Computed values

Task: estimate the DFT-PBEsol result for the band of the antisymmetric C-H stretch of CH3 bonded to N (the lower in wavenumber of 2 such; 7 modes per cell) at the reacting site after the step O-H* + Mo(NMe2)4 → O-Mo(NMe2)3* + HNMe2 on α-cristobalite SiO2(101) with 4.9 single silanols per nm² (1.6 nm² cell) (remark: not checked against measurements; the product may have lower forms).
Answer: per-cell infrared absorption intensity for light polarized normal to the surface 49 km/mol